{"compound": "Fe₂Ga₃", "space_group": "P-3m1", "system": "(11-20) slab", "method": "DFT (r2SCAN)", "surface energy per unit area [J/m²]": 1.4}
{"compound": "Hf₃Ti₂Al₃", "space_group": "R-3m", "system": "(11-20) slab", "method": "DFT (r2SCAN)", "surface energy per unit area [J/m²]": 1.9}
{"compound": "LuCo3Be2", "space_group": "P6/mmm", "system": "(10-10) surface", "method": "DFT-PBEsol", "surface energy per unit area [J/m²]": 2.5}
{"compound": "YRh₂Si", "space_group": "P6₃/mmc", "system": "(11-23) slab", "method": "DFT (r2SCAN)", "surface energy per unit area [J/m²]": 1.9}
{"compound": "GaHf₃N₂", "space_group": "P6₃/mmc", "system": "(20-21) slab", "method": "DFT (r2SCAN)", "surface energy per unit area [J/m²]": 1.9}
{"compound": "NbRuB", "space_group": "Pmma", "system": "(211) surface", "method": "DFT (r2SCAN)", "surface energy per unit area [J/m²]": 3.0}
{"compound": "Ba₂La₂MgTi₃O₁₂", "space_group": "P1", "system": "(100) slab", "method": "DFT (r2SCAN)", "surface energy per unit area [J/m²]": 1.2}
{"compound": "Pr3Rh7Pd2", "space_group": "R-3m", "system": "(01-15) surface", "method": "DFT (r2SCAN)", "surface energy per unit area [J/m²]": 1.8}